Computed values

Within DFT-PBEsol, alpha-Sn in #227 ((001) plane strained biaxially by +1%) is found to have a density of 5.609 g/cm³, a mean distance to the nearest neighbour of 2.837 Å, a shortest distance from Sn to its first shell of neighbours of 2.837 Å and a longest distance from Sn to its first shell of neighbours of 2.837 Å. Experiment gives unstrained Sn (gray tin, Fd-3m) a density of 5.75 g/cm³.
MgAu in Pm-3m (on the lattice of MgPd) was studied in DFT-PBE, where its density of states within about 0.2 eV of the Fermi level equals 0.255 states/eV per atom and its mean Fermi velocity equals 13.19 10⁵ m/s.
Within DFT-PBEsol, marcasite-type RuAs₂ (P = 4 GPa) is found to have a longest distance from As to its first shell of neighbours of 2.476 Å and a change in volume of -2.232 %.
zinc-blende CdTe in F-43m (at 2 GPa) was studied in DFT-r2SCAN, where its hole mass (harmonic mean over directions) equals 0.213 m_e. Experimentally, CdTe (zincblende, F-43m) at ambient pressure has a hole mass of 0.66 m_e (77 K).
cubic Ag1 Mo3 in #221 (constrained to the AgAl₃ lattice) was studied in TPSS, where its density of states within about 0.2 eV of the Fermi level equals 0.646 states/eV per atom and its mean Fermi velocity equals 5.961 10⁵ m/s.
trigonal N1 Ta1 W1 in #156 was studied in DFT-PBEsol, where its elastic Debye temperature equals 361.7 K.
Within DFT-PBEsol, cubic antiperovskite K₃OI (P = 6 GPa) is found to have a lowest optical phonon at the zone centre (negative if imaginary) of 86.01 cm⁻¹, a mean lattice thermal conductivity at 300 K of 1.910 W/(m K) and a mean lattice thermal conductivity at 300 K with a single isotope of each element of 1.919 W/(m K).
trigonal C1 Mo2 N2 Zr1 in #156 was studied in PET-OMat-S (machine-learned potential), where its lowest optical phonon at the zone centre (negative if imaginary) equals 81.57 cm⁻¹.